{"compound": "magnesium oxide (MgO)", "system": "Mg-site B paired with Mg-site Ti, q = +3, point group Cs", "method": "PBEsol at r2SCAN's lattice", "⟨d(B–O)⟩ over 3 O neighbors of the defect B [angstrom]": 1.412}
{"compound": "wurtzite beryllium oxide", "system": "Be-site B paired with a missing O atom, +1 charge state, C_3v configuration", "method": "RPBE at r2SCAN's lattice", "⟨d(B–O)⟩ over 3 O neighbors of the defect B [angstrom]": 1.531}